DFT results

Task: estimate the r2SCAN meta-GGA result for Sb_Ni in L12 Ni3Ge [Pm-3m] (1-in-24 replacement) (remark: doubtful: the average over energy may be far from the value at the Fermi level itself, and can even change the other way).
Answer: mean density of states in a window of roughly ±0.4 eV centred on E_F 0.616 states/eV per atom

Q: What does DFT-LDA give for C substituting for N (site 4 of 5) in In3Ga3N5As [Cm] (1 in 15)?
A: The mean density of states in a window of roughly ±0.4 eV centred on E_F is 0.043 states/eV per atom.

Task: estimate the HSE12 result for PtPd [P-6m2].
Answer: calculated electronic band gap 0.00 eV

Q: What does r2SCAN meta-GGA give for Sr2Au4InSi3 [P-4m2]?
A: The mean density of states in a window of roughly ±0.4 eV centred on E_F is 0.366 states/eV per atom.

Task: estimate the DFT (PBEsol) result for the (010) surface of Rb2TiF5 [Immm] (9.5 Å film).
Answer: surface formation energy 0.45 J/m²

Task: estimate the r2SCAN meta-GGA result for K2Ir2TeSe3 [Cm].
Answer: cell volume per atom 24.3 Å^3/atom

Q: What does MACE-MPA-0 (machine-learned potential) give for TaNb2 [I4/mmm]?
A: The minimum optical phonon frequency ω_min at the Γ point (imaginary modes negative) is 138.8 cm⁻¹.

Task: estimate the r2SCAN meta-GGA result for In substituting for Zn (site 5 of 6) in Cd2Zn6S5Te3 [P3m1] (1 in 18).
Answer: calculated gap between the highest occupied and lowest unoccupied levels 0.000 eV

Task: estimate the PBEsol+D3(BJ) result for the (110) surface of Mg2Zn3Al2 [C2/m] (11.1 Å film).
Answer: mean density of states in a window of roughly ±0.2 eV centred on E_F 0.356 states/eV per atom

Q: What does DFT (PBEsol) give for V_F^{×} (site 1 of 3) in KTeOF3 [P2_1] (calculated in a cell of 24 atoms)?
A: The net μ_spin per cell is 1 μ_B and the largest atomic spin magnetic moment is 0.124 μ_B.

Q: What does r2SCAN+D3(BJ) give for Br_Cl in a sheet of SbSeCl (1-in-12 replacement)?
A: The substitution energy E_sub is 0.18 eV.

Q: What does r2SCAN meta-GGA give for Sn substituting for Fe in cubic perovskite SrFeO3 [Pm-3m] (1 in 7)?
A: The cell parameter a is 3.871 angstrom, the ⟨d⟩ from the doped site to its 6 NNs is 2.020 angstrom and the ΔV/V (per-atom volumes) is 3.470 %.